Simulation summary

1. rutile GeO2 [P4_2/mnm, no. 136], scandium at the germanium position, charge 0, spin 1/2, about Cs symmetry, nucleus: Ge with 6 O at 1.83 to 1.97 Å, 1.97 Å from the atom with the most spin: PBEsol on HSE06 geometries C_Q(⁷³Ge) 12.3 MHz, net spin within the atom's Voronoi cell -0.005 electrons